DFT results

- initially bare bixbyite In2O3(111), after replacing 10.1 O per nm² by 2 F each, 1.78 nm² cell: r2SCAN+rVV10 (remark: a rebuilt layer, which a real surface needn't reach) shift of the vacuum level from the unmodified surface (against the potential deep in the slab) 1.30 eV
- β-Si₃N₄(0001) with surface densities of 6.0 nm⁻² for NH₂ and 6.0 nm⁻² for NH, band of the twist of NH2 bonded to two Si (mixed with the Mo-N stretch of N bonded to Mo and Si; Si-N stretch of N bonded to Mo and Si; the lower in wavenumber of 2 such; one mode per cell) at the reacting site after the step N-MoF5* + NH3 → N-MoF4(NH2)* + HF (earlier: MoF6 binds at N-H and loses F as HF; one surface proton had also moved), lateral cell size 1.5 nm²: PBEsol (remark: not checked against measurements; the product may have lower forms; rough, from few k-points) infrared intensity (per cell, summed over both in-plane directions) 100 km/mol
- stack of MoSe2, MoSe2 and WSe2 (bottom to top) in AbA BcB CbC stacking, bottom-up stacking notation, uppercase anions, strained into a commensurate 1×1 cell: HSE06 on r2SCAN+rVV10 geometries (remark: not checked against measurements) share of the conduction band minimum on layer 2 from the bottom 0.00 %, share of the conduction band minimum on layer 3 from the bottom 0.00 %
- a-In-Zn-O (cation ratio In:Zn = 1:1), O atom (bonded to 3 In at 2.11 to 2.22 Å), quenched sample no. 4, free of defects: LAK on r2SCAN geometries (remark: such values missed their lab check; a learned potential made the glass) quadrupole coupling C_Q of ¹⁷O 2.90 MHz
- non-crystalline In–Ga–Zn oxide with [In]:[Ga]:[Zn] = 4:1:1, O atom (bonded to 3 In and 1 Zn; 3.55 Å from the defect) at interstitial H (charge -1; as a hydroxyl; nearest metals In at 2.4 Å, Zn at 2.5 Å, In at 2.5 Å, In at 2.8 Å and In at 2.9 Å): r2SCAN (remark: such values missed their lab check; a learned potential made the glass; metals trap two of the electrons, and in HSE06 such forms are almost never as stable as charge +1; includes a lasting rearrangement of the glass) quadrupole coupling C_Q of ¹⁷O 2.53 MHz, field-gradient asymmetry η 0.42
- a-In-Ga-O (cation ratio In:Ga = 2:1), In atom (with a share of the trapped electrons; neighbours O at 2.12, 2.18, 2.34 and 2.49 Å; nearest metal In at 2.79 Å; 3.41 Å from the defect) at interstitial H (charge -1; as a hydroxyl; nearest metals Ga at 2.4 Å, In at 2.4 Å, Ga at 2.4 Å, In at 2.7 Å and Ga at 2.7 Å): HSE06 ΔSCF on r2SCAN geometries (remark: not checked against measurements; a learned potential made the glass; the structure isn't a minimum in HSE06; metals trap two of the electrons, and in HSE06 such forms are almost never as stable as charge +1; without the cell's charged background, about 0.2 eV higher per unit of positive charge) core-level In 3d binding-energy shift (relative to its element's mean in the defect-free film) -0.20 eV
- amorphous In-Ga oxide (In:Ga = 1:5), Ga atom (neighbours O at 1.84, 1.84, 1.85 and 1.90 Å; nearest metal Ga at 3.17 Å; 4.08 Å from the defect) at an O vacancy (charge +1; the missing O was bonded to 3 Ga; nearest metals Ga at 1.6 Å, Ga at 1.8 Å, Ga at 2.1 Å, Ga at 3.2 Å and Ga at 3.9 Å): HSE06 on r2SCAN geometries (remark: not checked against measurements; a learned potential made the glass; this method's Ga and In couplings were 30 to 70% too small in two measured radicals; the isotropic part lacks core polarization; this form is never the stable one in HSE06) isotropic ⁶⁹Ga hyperfine coupling 64.0 MHz, principal ⁶⁹Ga hyperfine value (smallest in size) 60.6 MHz, principal ⁶⁹Ga hyperfine value (middle in size) 60.6 MHz, principal ⁶⁹Ga hyperfine value (largest in size) 70.7 MHz
- gaseous TeHMe⁻, doublet, in loosely held pieces, anion of: hydrido(methyl)tellurium: ωB97X-D3(BJ) (remark: the ion is at best metastable) zero-point energy 0.968 eV, highest harmonic wavenumber 3283 cm-1
- CF on clean TiN(100), associative (non-dissociative) adsorption at 0.86 nm⁻²: r2SCAN+rVV10 (remark: at best metastable, as a reacted form is lower in r2SCAN+rVV10) shortest bond from adsorbate C to surface Ti 2.18 Å, shortest bond from adsorbate C to surface N 1.39 Å, largest change in C-F bond length on adsorption 0.151 Å
- CHCHCHCHC_ads on iridium (111): rev-vdW-DF2 shortest bond from adsorbate C to surface Ir 2.00 Å, longest C-C bond length within the adsorbate 1.48 Å, longest C-H bond length within the adsorbate 1.10 Å
- AlEt3 adsorbed on 4H-SiC(0001), with one H on each top Si atom, associative (non-dissociative) adsorption at 1.02 nm⁻²: r2SCAN+rVV10 net Bader charge on the adsorbate -0.02 e, vacuum level shift on adsorption 0.09 eV
- HfO₂:(La,Mo) in the polar Pca2₁ phase, on 6.25% and 3.12% of cation sites respectively, cell and ions relaxed to zero stress, single Hf₂₉La₂MoO₆₄ SQS cell: r2SCAN (remark: not checked against measurements) mean optical permittivity 4.82